Calculated properties

| formula | space group | case | theory | remark | result |
|---|---|---|---|---|---|
| monoclinic silica (SiO2) | Cc | applied [010]–[001] shear of +1.5% | GLLB-SC | doubtful | orientationally averaged effective hole mass (harmonic average) 3.320 m0 |
| InAl5N6 | P3m1 | -2% biaxial strain in the (0001) plane | r2SCAN | - | orientationally averaged effective hole mass (harmonic average) 0.794 m0; energy difference ΔE with respect to the unstrained lattice 12.83 meV per atom; half-trace of the in-plane stress tensor (compression negative) -9.247 GPa |